Q: What does r²SCAN give for orthorhombic Hf4BN2 (Cmcm, no. 63)?
A: The ΔE_f is -1.33 eV/atom.

Task: estimate the r²SCAN result for triclinic Ba3SrSb2O9 (P-1, no. 2) (non-spin-polarized).
Answer: theoretical E_g (direct) 3.99 eV

Q: What does GW (G0W0 from r²SCAN) give for Ga2SiTe (I-42d) (start: r²SCAN)?
A: The theoretical bandgap is 1.53 eV.

Q: What does r²SCAN give for Hf2ZrN4 (I-42d)?
A: The compression modulus is 209 GPa.

Q: What does DD-r²SCANH with spin-orbit coupling give for Sb3TeI4Cl3 (P3m1)?
A: The theoretical bandgap is 2.20 eV.

Q: What does r²SCAN give for Al2GeTe (I-42d)?
A: The atomic volume is 26.8 Å^3/atom.

Q: What does derived from HSE06, and from the study of doping limits (r²SCAN, against HSE06's band edges) give for chalcopyrite CdSnP2?
A: The Fermi energy range ΔE_F between the two doping limits is 1.38 eV.

Task: estimate the r²SCAN result for the (10-11) facet of rhombohedral Ti8Sb (R-3, no. 148).
Answer: surface energy per unit area 1.64 J m-2

Task: estimate the r²SCAN result for tetragonal ZrPtZn5 (P4/mmm, no. 123).
Answer: ΔE_f -0.41 eV/atom

Q: What does r²SCAN+U give for orthorhombic BiIn11W12O48 (Cmmm, no. 65)?
A: The compression modulus is 210 GPa.

Q: What does r²SCAN give for the (010) facet of orthorhombic Cu2GeSeS2 (Cmc2_1, no. 36)?
A: The surface energy per unit area is 0.34 J m-2.

Task: estimate the HSE06+D3 result for AlAsO3 (Pnma).
Answer: net spin moment 0.00 μB per atom

Q: What does PBEsol give for the (10-13) facet of hexagonal MoN (P6_3/mmc, no. 194)?
A: The vacuum work function is 4.03 eV.
As measured, MoN (phase not stated) has a work function of 5.33 eV (capacitor top electrode material).

Task: estimate the HSE06 result for Ca2LaAgF8 (I4/mmm).
Answer: theoretical bandgap 5.55 eV

Q: What does r²SCAN give for the (010) facet of orthorhombic Fe4Pd (Fmmm, no. 69)?
A: The surface energy per unit area is 2.00 J m-2.

Task: estimate the r²SCAN result for tetragonal FeCo4Al (P4/nmm, no. 129).
Answer: ΔE_f -0.24 eV/atom

Q: What does r²SCAN give for the (130) surface of Bi2TeO6 (Cmce)?
A: The surface energy per unit area is 0.97 J m-2.

Task: estimate the r²SCAN+rVV10 result for tetragonal Sb3O2S3 (I4/mmm, no. 139).
Answer: atomic volume 18.9 Å^3/atom

Task: estimate the r²SCAN result for monoclinic Mg15OsSi16O48 (Cm, no. 8).
Answer: ΔE_f -2.71 eV/atom

Q: What does r²SCAN give for orthorhombic BaPdGa (Pnma, no. 62)?
A: The atomic volume is 26.2 Å^3/atom.

Task: estimate the r²SCAN result for the (01-12) facet of rhombohedral Cu9Au5 (R-3m, no. 166).
Answer: surface energy per unit area 1.09 J m-2

Task: estimate the HSE06 result for CaNb2O6 (Pm-3).
Answer: theoretical bandgap 3.24 eV

Q: What does r²SCAN+rVV10 give for ZnH6C5O4 (P2/c)?
A: The compression modulus is 20 GPa.

Q: What does r²SCAN give for orthorhombic ZrMoMn (Cmcm, no. 63)?
A: The compression modulus is 143 GPa.